Simulation summary

| formula | space group | system | theory | remark | result |
|---|---|---|---|---|---|
| monoclinic Sn4AuTe2Se | P2/m | - | r2SCAN+rVV10 | - | field gradient Vzz (Au) -10.5 ×10²¹ V/m²; field gradient's asymmetry (Au) 0.02; quadrupole coupling size (Au) 139 MHz; highest NQR line (Au) 69.4 MHz |
| ZrSe3 (001)/orthorhombic BiVO4 (010) junction | - | - | r2SCAN+rVV10 with HSE06 band edges | this method missed its lab check | conduction offset (film less substrate) -0.25 eV |
| orthorhombic WY2O6 | P212121 | point defect W_Y, under growth conditions most conducive to the defect, on the 4a site at (0.02, 0.1, 0.47) | r2SCAN with HSE06 band edges | - | formation energy with Fermi level in mid gap -1.48 eV |
| orthorhombic Pt2PdMgO6 | Cmmm | point defect Fe_Mg, in equilibrium with the competing phases the host would decompose into | r2SCAN with HSE06 band edges | - | formation energy with Fermi level at valence band top (charge +1) 0.17 eV |
| RbTlAu2Se2 | Amm2 | 197Au Mössbauer spectrum | r2SCAN+rVV10 | - | quadrupole splitting (Au) -5.03 mm/s; field gradient Vzz (Au) -47.3 ×10²¹ V/m²; field gradient's asymmetry (Au) 0.13 |
| tetragonal InIrNi2B | P4/mmm | - | r2SCAN | - | elastic constant (C44) 36.2 GPa |
| monoclinic C18H13BrO2S | P21 | - | r2SCAN+rVV10 shifted to the HSE06 gap | - | efficiency of an ideal solar cell 0.5 μm thick by direct absorption 6.6 % |
| rhombohedral Ce3NaCs4Se8 | R-3m | - | HSE06 | - | theoretical band gap 1.47 eV |
| monoclinic V2Bi4O11 | Cm | - | r2SCAN | - | electron polaron mass 5.2 m_e |
| monoclinic Zn2AgSr8 | Cm | - | r2SCAN | - | field gradient Vzz (Ag) -4.64 ×10²¹ V/m²; field gradient's asymmetry (Ag) 0.84; field gradient Vzz (Zn) -1.91 ×10²¹ V/m²; field gradient's asymmetry (Zn) 0.15; quadrupole coupling size (Zn) 5.64 MHz; highest NQR line (Zn) 1.68 MHz |
| monoclinic Fe5La2B4 | C2/m | - | r2SCAN + spin-orbit coupling | - | magnetic anisotropy energy 0.028 meV per magnetic atom; magnetic anisotropy field 0.47 T |
| monoclinic TaSr2N3 | C2/c | point defect S_N, 8f site at (0.17, 0.34, 0.37) | r2SCAN with HSE06 band edges | - | transition level below conduction band (-1/-2) 0.19 eV |
| X2-Y2SiO5 | C2/c | interstitial O, in the growth that favours it most | r2SCAN with HSE06 band edges | - | formation energy with Fermi level at valence band top (charge +2) -0.02 eV |
| orthorhombic NiUSi | Pnma | - | r2SCAN | - | largest spin moment within a sphere 2.01 μB |
| orthorhombic IrMoTi3 | Cmcm | - | r2SCAN | - | quadrupole coupling size (Ir) 53.4 MHz; highest NQR line (Ir) 27.1 MHz |
| tetragonal NiCoScP2 | I-4m2 | - | r2SCAN + spin-orbit coupling | - | magnetic anisotropy constant -0.053 MJ/m³; magnetic anisotropy energy -0.021 meV per magnetic atom |
| orthorhombic Al3MnSc4 | Pmmm | - | r2SCAN + spin-orbit coupling | - | magnetic anisotropy constant 0.056 MJ/m³; magnetic anisotropy energy 0.054 meV per magnetic atom |
| I4/mmm Pt2Si(112) on I4mm Pb2ZrTiO6(100) [perovskite (110)] | - | - | r2SCAN+rVV10 | this method failed a lab check: work of separation | work of separation 1.23 J/m² |
| amorphous Sc0.7Si0.3O1.65 on a GaN substrate | - | - | r2SCAN | a learned potential made the glass | insulator density 3.206 g/cm³; insulator's optical permittivity 3.405 |
| amorphous Fe41B23Co23Zr13 | - | - | r2SCAN | a learned potential made the glass; the density missed its lab check | mean coordination by solid-angle shells 11.880; mean bond length by solid-angle shells 2.521 Å |
| monoclinic RuSrF6 | C2 | - | r2SCAN | - | rms displacement along one axis at 0 K (Sr) 0.042 Å; rms displacement along one axis at 0 K (Ru) 0.038 Å; rms displacement along one axis at 0 K (F) 0.071 Å |
| BiScO3 | C2/c | electrons | HSE06 + spin-orbit coupling | - | highest power factor over relaxation time (with a coefficient of at least 100 microvolt per K, 600 K) 9.0 ×10¹⁰ W/(m K² s); highest power factor over relaxation time (with a coefficient of at least 100 microvolt per K, 900 K) 17 ×10¹⁰ W/(m K² s) |
| monoclinic PtPd2Te4 | C2/m | - | r2SCAN | - | field gradient Vzz (Pt) -1.43 ×10²¹ V/m²; field gradient's asymmetry (Pt) 0.30 |
| monoclinic VFeSe3 | P21 | - | r2SCAN+rVV10 | - | electrons per atom (filled shells, Fe 3d) 6.3; band centre from the valence band top (filled shells, Fe 3d) -3.60 eV; electrons per atom (filled shells, V 3d) 3.7; band centre from the valence band top (filled shells, V 3d) -1.74 eV; electrons per atom (filled shells, Se 4p) 4.6; band centre from the valence band top (filled shells, Se 4p) -2.91 eV |
| C22H18Br4O4 | C2/m | - | r2SCAN+rVV10 shifted to the HSE06 gap | - | direct absorption at 589 nm 9.1 per μm; efficiency of an ideal solar cell 0.5 μm thick by direct absorption 21.0 % |
| hexagonal WSeS | P-6m2 | point defect V_W, 1d (1/3, 2/3, z) with z = 0.5 | HSE06 | further charges may be stable | transition level above valence band (+1/0) 0.20 eV |
| RuAl (110)/Y3Al5O12 (110) | - | - | r2SCAN+rVV10 | this method failed a lab check: work of separation | work of separation 1.42 J/m² |
| monoclinic NbMnTe4 | P2/m | - | r2SCAN + spin-orbit coupling | - | magnetic anisotropy constant 0.95 MJ/m³; magnetic anisotropy energy 0.49 meV per magnetic atom; magnetic anisotropy field 8.2 T; magnetic hardness parameter 3.74; bound on the energy product 17 kJ/m³ |
| rhombohedral Sc8CO3S3 | R-3m | - | r2SCAN | - | electrons outside the atoms per formula unit 0.20 |
| orthorhombic Ga2ZnCuIr2Zr3 | Amm2 | - | r2SCAN | - | field gradient Vzz (Ir) 41.2 ×10²¹ V/m²; field gradient's asymmetry (Ir) 0.11; quadrupole coupling size (Ir) 813 MHz; highest NQR line (Ir) 408 MHz |
| orthorhombic Zn2BaSi2O7 | Cmcm | point defect La_Ba, at the chemical potential limit most favorable to the defect | r2SCAN with HSE06 band edges | further charges may be stable | formation energy with Fermi level at valence band top (charge +1) -2.60 eV |
| F-43m InP(100) on I4mm Pb2ZrTiO6(110) [perovskite (100)] | - | - | r2SCAN+rVV10 with HSE06 band edges | - | valence offset (film less substrate) 1.30 eV; conduction offset (film less substrate) -0.43 eV |